Calculated properties

Compound, Space group, System, Theory, Remark, Result
BaPd6Sb4, P-6m2, "neutral Sb-on-Pd antisite (6-fold site), 33-atom cell", HSE12, -, electronic DOS in a window of about ±0.4 eV centered on the Fermi energy 0.300 states/eV per atom
trigonal NiRe2O8, P-3m1, "technetium incorporated on the rhenium sublattice, on 1 of 6 sublattice sites", r2SCAN+rVV10, -, length of lattice vector a 5.636 Å; cell parameter along the c axis 5.973 Å; average distance from the impurity site to the 4 nearest atoms 1.713 Å; per-atom volume change ΔV/V_0 -0.334 %
monoclinic Sc2TaBC, C2, -, DFT (r2SCAN), -, density 6.316 g/cm³; average nearest-neighbor distance 2.218 Å; length of lattice vector a 5.677 Å; cell length b 10.05 Å; cell parameter along the c axis 5.706 Å; cell angle beta (conventional cell) 108.4 degrees
tetragonal CuIn5S4Se4, P-42m, "neutral indium vacancy (next to 4 Se), 28-atom supercell", DFT (r2SCAN), "doubtful: the moment doesn't fit the electron count, so bands are partly filled on this k-mesh", M_tot per cell 2.51 μ_B; largest local magnetic moment (spin contribution) 0.356 μ_B
Sc3P, Pnma, "(010) surface, 8.3 Å film", hybrid DFT (HSE06), doubtful: it includes the strain energy of another functional's geometry, surface energy 1.57 J/m²
RuRhAl2, Fm-3m, "Ir substituting for Rh, 1 in 8", DFT (r2SCAN), -, substitutional energy 0.16 eV
rhombohedral PtSe, R-3m, -, vdW-DF-cx, -, electronic DOS in a window of about ±0.4 eV centered on the Fermi energy 0.518 states/eV per atom
tetragonal KRb3Cu2Au2Cl4Br8, P-4m2, -, DFT (PBEsol), -, harmonic mean of the directional hole effective masses 0.214 m₀
Ca2SnO4, Pbam, "P substituting for O (4-fold site), 1 in 16", DFT (r2SCAN), -, M_tot per cell 1 μ_B; largest local magnetic moment (spin contribution) 0.522 μ_B
hexagonal Zr6VGa2(10-10), P-62m, film thickness 13.0 Å, hybrid DFT (HSE06), doubtful: it includes the strain energy of another functional's geometry, surface energy 1.77 J/m²
rhombohedral SrIrRh2Ga4(10-10), R-3m, film thickness 4.8 Å, DFT (r2SCAN), -, electronic DOS in a window of about ±0.2 eV centered on the Fermi energy 0.553 states/eV per atom
Mo2STe3, C2/m, "sheet, 3 layers", DFT (r2SCAN), doubtful, EA 4.32 eV
hexagonal YCo3Ga2, P6/mmm, -, DFT (r2SCAN), -, electronic DOS in a window of about ±0.4 eV centered on the Fermi energy 0.667 states/eV per atom; spin polarisation near the Fermi level -34.23 %; largest local magnetic moment (spin contribution) 1.778 μ_B
ScTiIrNi, F-43m, "neutral Sc vacancy, 32-atom cell", DFT (r2SCAN), doubtful: the cell may not be fully relaxed, mean radial displacement of the defect's first coordination shell (positive outward) -0.236 Å; largest atomic shift in the host crystal 0.473 Å
monoclinic In2Cu2Sn, C2/c, -, HSEsol, -, electronic DOS in a window of about ±0.2 eV centered on the Fermi energy 0.288 states/eV per atom
BaAgSb, P63/mmc, "Cd substituting for Ag, 1 in 8", hybrid DFT (HSE06), -, calculated maximum gap around the Fermi energy 0.331 eV; calculated gap between the highest occupied and lowest unoccupied levels 0.000 eV
monoclinic Ti4GeSb7, Pm, "neutral titanium vacancy (site 4 of 4), 24-atom supercell, referenced to the pure elements", DFT (r2SCAN), -, defect formation enthalpy ΔH_f 2.41 eV
hexagonal KZnP, P63/mmc, -, r2SCAN+rVV10, -, formation energy from the elements -0.58 eV per atom
gamma-Nb4N3, -, "iridium incorporated on the niobium sublattice (5-fold site), on 1 of 20 sublattice sites", hybrid DFT (HSE06), doubtful: it includes the strain energy of another functional's geometry, substitutional energy 3.72 eV
monoclinic DyCu4Al8, C2/m, "zinc incorporated on the copper sublattice, on 1 of 8 sublattice sites", PET-OMat-S (machine-learned potential), -, substitutional energy 0.83 eV
orthorhombic Ca2Pb, Pnma, "neutral copper at an interstitial site, 24-atom simulation cell, Pb-rich chemical potentials", PET-OMat-S (machine-learned potential), -, defect formation enthalpy ΔH_f 0.93 eV
Ga2AlNP2, I-4m2, "(100) surface, 7.3 Å film", DFT (r2SCAN), -, surface energy 0.88 J/m²
cubic ZrPdNiSn, F-43m, "neutral tin vacancy, 32-atom supercell", DFT (r2SCAN), -, electronic DOS in a window of about ±0.4 eV centered on the Fermi energy 0.487 states/eV per atom
monoclinic Ta2PdS6, C2/m, "germanium incorporated on the sulfur sublattice (site 3 of 3), on 1 of 18 sublattice sites", HSEsol, -, electronic DOS in a window of about ±0.4 eV centered on the Fermi energy 0.186 states/eV per atom